Compound & Space group & Case & Theory & Result & measured \\
\hline
BaYMnS4 & #11 & neutral yttrium-on-manganese antisite defect, 28-atom cell & DFT (r2SCAN) & D(E) averaged from about 0.4 eV below to about 0.4 eV above EF 0.112 states/eV per atom; spin polarization ratio near the Fermi energy 97.65 %; net spin magnetisation per cell 12 μ_B; largest on-site spin moment 3.566 μ_B & - \\
ScBi2SbSe6 & #8 & two-dimensional crystal, 1 layer & HISS & theoretical band gap 1.53 eV & - \\
Cd3HgS2Se2 & #160 & (11-20) face, 10.5 Å film & DFT (PBEsol) & ionisation energy 5.69 eV & - \\
MgZrAl & #189 & (10-10) face, 13.6 Å film & DFT-LDA & work function Φ 4.00 eV & - \\
Sc4InGeC2 & #187 & - & MACE-MPA-0 (machine-learned potential) & C44 40.42 GPa; ν_VRH 0.249; polycrystalline longitudinal elastic wave velocity vl 5.727 km/s; speed of sound (shear waves, polycrystal) 3.312 km/s; θD^el 419.9 K & - \\
gupeiite (Fe3Si) & - & - & hybrid DFT (HSE06) & largest on-site spin moment 2.936 μ_B & ordered moment 2.2 μB (DO3, for Fe, B site) \\
CaIrNiP2 & #119 & carbon substituting for phosphorus, 1 in 10 & DFT (PBEsol) & substitution energy 2.34 eV & - \\
Li2O & #136 & (001) face, 9.2 Å film & rigid-ion Morse (force field) & γ_surf 1.03 J/m^2 & - \\
padmaite (PdBiSe) & - & - & DFT (PBEsol) & formation energy -0.40 eV/atom & - \\
Ba2NiF6 & - & slab model of the (0001) surface, about 9 Å thick (on the ordered crystal's own axes), with Pb for the outermost Ba & DFT (r2SCAN) & ionisation energy 6.05 eV & - \\
CdSnHg2Se4 & #31 & (110) face, 11.4 Å film & DFT (r2SCAN) & γ_surf 0.09 J/m^2 & - \\
MoRhCo2 & #156 & (11-20) face, 6.6 Å film & r2SCAN+rVV10 & work function Φ 4.31 eV & - \\
CoAu2Ga2 & #156 & - & DFT (r2SCAN) & magnetic moment per atom 0.34 μ_B/atom & - \\
HfTaB4 & #191 & (11-20) face, 7.8 Å film & DFT (r2SCAN) & D(E) averaged from about 0.2 eV below to about 0.2 eV above EF 0.198 states/eV per atom & - \\
SrCa3O4 & #221 & silver substituting for strontium, 1 in 4 & AM05 & net spin magnetisation per cell 1 μ_B; largest on-site spin moment 0.339 μ_B & - \\
Ta2ReS5Se & #8 & two-dimensional crystal, 1 layer & r2SCAN+rVV10 & D(E) averaged from about 0.2 eV below to about 0.2 eV above EF 0.405 states/eV per atom & - \\